a pair of neutral Sc and Y atoms in vacuum (spin treatment: unrestricted, state: lowest found) was studied in scalar-relativistic LDA (remark: unlike r2SCAN's), where its twice the total spin projection (2S_z) at 0.8 Å equals 0.00, its twice the total spin projection (2S_z) at 1.6 Å equals 0.00 and its twice the total spin projection (2S_z) at 2.2 Å equals 0.00.

Within r2SCAN + SOC, ZrCo2Si2 (I4/mmm) (remark: not checked against measurements) is found to have a square of the intraband plasma energy along the a axis of 13.8 eV² and a ħ²ω_p² (Drude, E ∥ c) of 30.8 eV².

Within r2SCAN+rVV10, Ca+V co-substituted AlN in the zinc blende structure (cation site fractions: Ca 25%, V 12.5%) (0 GPa, Al30Ca12V6N48 quasirandom supercell, single configuration) (remark: not checked against measurements) is found to have a lattice constant a of 4.580 Å.

the reaction Ru(tmm)(CO)3* → Ru(CO)3* + tmm* on Ru/Si-terminated CsCl-type RuSi(110) (tmm: trimethylenemethane) was studied in rev-vdW-DF2 (remark: this method missed its lab check; the saddle is mainly another motion than the bond's breaking), where its forward barrier Ea,fwd, referenced to the adsorbed reactant equals 1.46 eV and its Ea,app (from the gas-phase reactant) equals 0.98 eV.

Within r2SCAN, interstitial H in a non-crystalline In-Ga-Zn mixed oxide (In:Ga:Zn = 2:1:1 by moles of metal) (q = +1, O–H group with O–Zn = 1.97, 2.02 Å, O–In = 2.24 Å, H···O = 1.6 Å to the next O) (remark: a learned potential made the glass; this method's wavenumbers just missed their lab check) is found to have a harmonic ν(O-H) of 2882 cm⁻¹, an O-H bond length of 1.006 Å and a Bader net charge on hydrogen of 0.61 e.

Within r2SCAN with semicore states, an O atom (bonded to 4 In at 2.17 to 2.34 Å) in amorphous multicomponent oxide with In, Ga and Zn cations in a mole ratio of 3:1:2 (pristine structure from quench run 4) (remark: such values missed their lab check; a learned potential made the glass) is found to have a ¹⁷O quadrupolar coupling constant C_Q of 2.22 MHz.

A surface Co atom (bonded to 6 Si, and to S of the adsorbate; level with the adsorbate-free surface's top heavy atom) beside reacted SF6 (split into F3S (on Co) and 3 × F (on Si)) on pristine CoSi2(111) terminated by a complete Si–Co–Si triple layer (θ = 0.91 nm⁻²) was studied in PBEsol ΔSCF on r2SCAN+rVV10 geometries (remark: its lab check passed, but had no case like this; its calibration, in a metal, may not carry over; other products may be lower), where its Co 2p3/2 core-level binding energy relative to EF (calibrated against one experimental peak) equals 779.38 eV.

Within rev-vdW-DF2, the reaction Rh(cod)(Cp)* + O* → Rh(cyclo[CCH2CH2CHCHCH2CH2CH])(Cp)* + OH* on Rh(211) (cod: 1,5-cyclooctadiene) (remark: this method missed its lab check) is found to have an Ea relative to separately adsorbed reactants of 0.64 eV.

A Gd(In) center in indium phosphide (InP) (charge state 0, 1×10²⁰ defects per cm³) was studied in HSE06 (partly with r2SCAN force constants) + T-matrix and Boltzmann transport (remark: the same calculation in r2SCAN missed its lab check), where its mode-averaged phonon-defect scattering rate at ν = 0.5 THz equals 0.12 ns⁻¹, its mode-averaged phonon-defect scattering rate at ν = 1 THz equals 3.4 ns⁻¹, its mode-averaged phonon-defect scattering rate at ν = 1.5 THz equals 89 ns⁻¹, its mode-averaged phonon-defect scattering rate at ν = 2 THz equals 57 ns⁻¹ and its mode-averaged phonon-defect scattering rate at ν = 3 THz equals 25 ns⁻¹.

An As(Ga) center in gallium phosphide (GaP) (net charge +2 per defect, number density 1 x 10^20/cm^3, scattering by free charge carriers excluded) was studied in HSE06 (partly with r2SCAN force constants) + T-matrix and Boltzmann transport (remark: the same calculation in r2SCAN missed its lab check on dopants that give free carriers; the defect's scattering is probably a little low), where its average rate of phonon scattering by defects at 0.5 THz from bond-stiffness changes alone equals 0.0014 ns⁻¹, its average rate of phonon scattering by defects at 1 THz from bond-stiffness changes alone equals 0.025 ns⁻¹, its average rate of phonon scattering by defects at 1.5 THz from bond-stiffness changes alone equals 0.14 ns⁻¹, its average rate of phonon scattering by defects at 2 THz from bond-stiffness changes alone equals 0.76 ns⁻¹ and its average rate of phonon scattering by defects at 3 THz from bond-stiffness changes alone equals 27 ns⁻¹.

Within rev-vdW-DF2//r2SCAN+rVV10, the reaction Cl* + H* → HCl(g) (recombinative desorption) with one atom from each of two neighbouring top atoms that aren't dimerised (GeH-Cl and GeH-H) on otherwise hydrogen-terminated Si(001) 2x1 surface (slab model with a 2.36 nm² lateral cell) (remark: not checked against measurements; the surface rearranged as it relaxed) is found to have a reaction energy with products at infinite separation of 0.41 eV, a reaction energy ΔE before by-product desorption, products adsorbed of 0.29 eV and a desorption energy E_des (gaseous product) of 0.12 eV.

Within r2SCAN+rVV10, a top Zn atom (originally bonded to 5 F) carrying 2 CO on ZnF2(110) (1.65 nm² cell) (remark: a state may be metastable) is found to have a Bader charge on Zn of 1.44 e, a Q_Bader(ligands, total) of 0.14 e, an outward displacement Δz of the zinc atom of 1.14 Å, a smallest bond length linking the zinc atom to the surface of 1.98 Å and a number of surface atoms still bonded to the Zn atom of 4.

the gas-phase dissociative electron attachment e⁻ + TiCl(OMe)3 → TiCl(OMe)2 + OCH3⁻ was studied in r2SCAN-D4//ωB97X-D3(BJ) (remark: not checked against measurements), where its 0 K thermochemical threshold energy equals 2.70 eV.

anatase TiO2 with 1 Al for Ti and 1 Ta for Ti in 16 formula units (lowest arrangement found, stress-free, space group Pmm2, the ideal anatase cell's axes a ≤ b) was studied in r2SCAN+rVV10 (remark: this method missed its lab check), where its frequency of the soft mode polarized along a equals 253 cm⁻¹, its frequency of the b-polarised soft phonon equals 204 cm⁻¹, its soft-mode frequency ωs in the c direction equals 322 cm⁻¹, its proportion of the ionic dielectric response along a arising from the soft phonon equals 0.65, its fraction of the b-axis ionic permittivity due to the soft mode equals 0.28 and its proportion of the ionic dielectric response along c arising from the soft phonon equals 0.13.

an individual ruthenium adatom on a two-monolayer pseudomorphic molybdenum film on W(110) was studied in transition-state theory on PBEsol with r2SCAN+rVV10's prefactor (remark: not checked against measurements; the added element's arrangement is assumed), where its site-to-site jump frequency per path along the easiest direction at 25 °C equals 0.35 s⁻¹, its site-to-site jump frequency per path along the easiest direction at 100 °C equals 130 s⁻¹, its site-to-site jump frequency per path along the easiest direction at 250 °C equals 100000 s⁻¹ and its site-to-site jump frequency per path along the easiest direction at 400 °C equals 4.3e+06 s⁻¹.

Interstitial Al (Al(i)) diffusion in molybdenum phosphide (MoP) (P-6m2, no. 187) was studied in HSE06 on r2SCAN geometries (remark: not checked against measurements; a hybrid on so coarse a k-mesh is unreliable in a metal), where its migration energy in the (001) plane equals 1.26 eV.